compound  case  method  remark  result
gaseous PBr  name: phosphorus monobromide  r2SCAN-D4//ωB97X-D3(BJ)  not checked against measurements  vertical ionization energy 9.18 eV; adiabatic ionization energy 9.09 eV; vertical electron affinity 1.04 eV; adiabatic electron affinity 1.18 eV; anion vertical detachment energy 1.28 eV
gaseous Ta(OEt)  name: ethoxotantalum  PBE0-D3(BJ)//ωB97X-D3(BJ)  not checked against measurements  vertical ionization energy 6.33 eV; adiabatic electron affinity 0.41 eV; anion vertical detachment energy 0.55 eV
gaseous VF5  name: vanadium pentafluoride  r2SCAN-D4//ωB97X-D3(BJ)  not checked against measurements  vertical ionization energy 14.07 eV; adiabatic ionization energy 13.11 eV; vertical electron affinity 2.87 eV; adiabatic electron affinity 3.53 eV; anion vertical detachment energy 3.90 eV
gaseous Et2S2  name: diethyl disulfide  PBE0-D3(BJ)//ωB97X-D3(BJ)  -  vertical ionization energy 8.52 eV; adiabatic ionization energy 7.68 eV